According to PBEsol, W migration by the vacancy mechanism in θ-TaN [P-6m2] (path: the lowest for long-range travel along one line, on Ta's site, paired with a vacancy of Ta) (remark: a rival form or path lies close; not checked against measurements) has a migration barrier at a hydrostatic volume change of -1.5% of 3.949 eV, a migration barrier at a hydrostatic volume change of +1.5% of 3.740 eV, a migration barrier at -2% biaxial strain in the (001) plane of 3.985 eV, a migration barrier at +2% biaxial strain in the (001) plane of 3.595 eV, a migration barrier at -1% strain under uniaxial stress along [100] in the most favourable orientation of 3.761 eV and a migration barrier at +1% strain under uniaxial stress along [100] in the most favourable orientation of 3.747 eV.

According to PBEsol, vacancy-mediated germanium diffusion on the zirconium sublattice in cubic ZrN (path: the lowest for long-range travel) (remark: a rival form or path lies close; not checked against measurements) has a migration barrier at a hydrostatic volume change of -1.5% of 3.462 eV, a migration barrier at a hydrostatic volume change of +1.5% of 3.102 eV, a migration barrier at -2% biaxial strain in the (001) plane in the most favourable orientation of 3.571 eV, a migration barrier at +2% biaxial strain in the (001) plane in the most favourable orientation of 2.812 eV, a migration barrier at -1% strain under uniaxial stress along [100] in the most favourable orientation of 3.319 eV and a migration barrier at +1% strain under uniaxial stress along [100] in the most favourable orientation of 3.179 eV.

According to r2SCAN, gallium hopping between interstitial positions in cubic CaF2 (path: the lowest for long-range travel, charge +3) (remark: depends on the cell's size; a rival form or path lies close; not checked against measurements) has a migration barrier at a hydrostatic volume change of -1.5% of 1.914 eV, a migration barrier at a hydrostatic volume change of +1.5% of 1.668 eV, a migration barrier at -2% biaxial strain in the (001) plane in the most favourable orientation of 1.982 eV, a migration barrier at +2% biaxial strain in the (001) plane in the most favourable orientation of 1.483 eV, a migration barrier at -1% strain under uniaxial stress along [110] in the most favourable orientation of 1.765 eV and a migration barrier at +1% strain under uniaxial stress along [110] in the most favourable orientation of 1.640 eV.